At the DFT-r2SCAN level, GaHfPt2 (Cmcm) shows a density of 15.96 g/cm³, a cohesive energy of 6.18 eV/atom and a states at Fermi level of 0.219 per eV per atom.
Experimentally, ZnMn2O4 (hetaerolite, I41/amd) has a density of 5.18 g/cm³. At the r2SCAN+U+rVV10 level, ZnMn2O4 (zinc manganese oxide) (Fddd) shows a density of 5.29 g/cm³.
According to r2SCAN+U+rVV10, VMn2Cl6 (P-31m) has a density of 3.21 g/cm³ and an energy above competing phases of 36 meV/atom.
At the r2SCAN+rVV10 level, AlB3O6 (P21/c) shows a density of 2.84 g/cm³, an energy above competing phases of 55 meV/atom and a cohesive energy of 6.72 eV/atom.
At the DFT-r2SCAN level, Ru4NdKP4 (P4/mmm) shows a density of 6.35 g/cm³ and a states at Fermi level of 0.327 per eV per atom.
According to DFT-r2SCAN, Ho3Na2F11 (P1) has a density of 5.76 g/cm³ and an energy above competing phases of 54 meV/atom.
According to DFT-r2SCAN, TcZr4B2As (I4/mcm) has a density of 7.30 g/cm³, an energy above competing phases of -3 meV/atom, a cohesive energy of 6.43 eV/atom and a states at Fermi level of 0.42 per eV per atom.
At the DFT-PBE level, NiYbH (Cmcm) shows a density of 9.10 g/cm³, an energy above competing phases of 187 meV/atom, a cohesive energy of 3.17 eV/atom and a states at Fermi level of 1.39 per eV per atom.
According to DFT-PBE, ZnCa2Sb2 (Ibam) has a density of 4.50 g/cm³, an energy above competing phases of 17 meV/atom, a cohesive energy of 2.85 eV/atom and a states at Fermi level of 0.077 per eV per atom.
Experiment gives Ag2Se (P212121) a cohesive energy of 2.91 eV per atom (heats of formation). Experiment gives Ag2Se (orthorhombic, P212121) a density of 8.2 g/cm³. At the DFT-r2SCAN level, Ag2Se (disilver selenide) (P42_12) shows a density of 6.97 g/cm³, an energy above competing phases of 11 meV/atom and a cohesive energy of 2.88 eV/atom.
According to DFT-PBE, Ru3Mn3NaP4 (P-6m2) has a density of 6.89 g/cm³, an energy above competing phases of 43 meV/atom, a cohesive energy of 4.79 eV/atom and a states at Fermi level of 0.47 per eV per atom.
At the r2SCAN+U level, CoMgO2 (P2_1/m) shows a density of 5.03 g/cm³ and an energy above competing phases of 4 meV/atom.
According to r2SCAN+rVV10, SiNF (P3m1) has a density of 3.00 g/cm³ and a cohesive energy of 5.61 eV/atom.
According to DFT-r2SCAN, AlMnMg (Imma) has a density of 3.43 g/cm³, a cohesive energy of 2.96 eV/atom and a states at Fermi level of 0.581 per eV per atom.
According to DFT-r2SCAN, HfTl2S3 (P2_1/m) has a density of 7.29 g/cm³, an energy above competing phases of -12 meV/atom and a cohesive energy of 4.41 eV/atom.
According to DFT-r2SCAN, Th2CsSe6 (Immm) has a density of 6.32 g/cm³, an energy above competing phases of -44 meV/atom, a cohesive energy of 4.79 eV/atom and a states at Fermi level of 0.08 per eV per atom.
At the r2SCAN+U+rVV10 level, TiKCl3 (C2/m) shows a density of 2.53 g/cm³ and an energy above competing phases of -17 meV/atom.
According to DFT-r2SCAN, Mg2Ni3Si-type GaRh3Sm2 has a density of 10.35 g/cm³, an energy above competing phases of -38 meV/atom and a states at Fermi level of 0.39 per eV per atom.
At the DFT-r2SCAN level, PdF4 (palladium(IV) fluoride) (I4_1md) shows a density of 4.80 g/cm³ and a cohesive energy of 2.89 eV/atom.
According to r2SCAN+D3, Cu6SI4 (P3m1) has a density of 6.03 g/cm³, an energy above competing phases of 62 meV/atom and a states at Fermi level of 0.10 per eV per atom.
When TiF4 (Pnma) is measured, the density is 2.8 g/cm³ (298 K) and the cohesive energy is 5.06 eV per atom (heats of formation). According to DFT-r2SCAN, TiF4 (titanium(IV) fluoride) (I4_122) has a density of 1.90 g/cm³, an energy above competing phases of 113 meV/atom and a cohesive energy of 5.15 eV/atom.
At the r2SCAN+rVV10 level, TcTa2Se6 (Cm) shows a density of 8.08 g/cm³, an energy above competing phases of -46 meV/atom, a cohesive energy of 5.26 eV/atom and a states at Fermi level of 0.46 per eV per atom.
According to r2SCAN+rVV10, RbMn3AlO8 (R-3m) has a density of 3.60 g/cm³, an energy above competing phases of 45 meV/atom and a cohesive energy of 5.24 eV/atom.
According to DFT-r2SCAN, ZrLa2CaO6 (R3) has a density of 5.59 g/cm³, an energy above competing phases of 25 meV/atom and a cohesive energy of 6.90 eV/atom.
According to DFT-PBE, Cs2Pt (caesium platinide) (P6_3/mmc) has a density of 6.33 g/cm³ and a cohesive energy of 2.31 eV/atom.
In experiments on K2ZrF6 (C2/c), the density is 3.48 g/cm³ (monoclinic, 293 K). According to DFT-r2SCAN, K2ZrF6 (dipotassium hexafluorozirconate) (C2/c) has a density of 3.64 g/cm³, an energy above competing phases of -12 meV/atom and a cohesive energy of 5.10 eV/atom.
In the lab, CrBr3 (R-3) shows a density of 4.68 g/cm³. At the r2SCAN+U level, CrBr3 (Pm-3m) shows a density of 3.74 g/cm³ and a states at Fermi level of 0.593 per eV per atom.
At the DFT-r2SCAN level, ZrIn3 (I4/mmm) shows a density of 8.12 g/cm³, an energy above competing phases of -14 meV/atom, a cohesive energy of 3.55 eV/atom and a states at Fermi level of 0.28 per eV per atom.
At the DFT-PBE level, spinel cobalt orthogermanate shows a density of 5.79 g/cm³, an energy above competing phases of 121 meV/atom, a cohesive energy of 4.82 eV/atom and a states at Fermi level of 0.59 per eV per atom.
At the DFT-r2SCAN level, PbIr5LaB2 (R-3m) (nonmagnetic calculation) shows a density of 15.64 g/cm³, a cohesive energy of 6.50 eV/atom and a states at Fermi level of 0.59 per eV per atom.
At the DFT-r2SCAN level, CuCs2F6 (I4/mmm) shows a density of 4.13 g/cm³, an energy above competing phases of -40 meV/atom and a cohesive energy of 3.36 eV/atom.
According to DFT-PBE, RbIF6 (R-3m) has a density of 3.24 g/cm³ and a cohesive energy of 3.04 eV/atom.